Within r2SCAN+rVV10, a surface Hf atom (bonded to 6 O, and to O of the adsorbate; 1.8 Å below the adsorbate-free surface's top heavy atom) beside intact adsorbed MeOH on hydroxylated monoclinic HfO2(-111), with 2.3 terminal OH and 2.3 bridging OH per nm² (coverage 0.76 per nm²) is found to have a shortest bond length Hf-O of 2.06 Å, a longest bond length Hf-O of 2.25 Å and a bond length Hf-O (to the adsorbate) of 2.28 Å.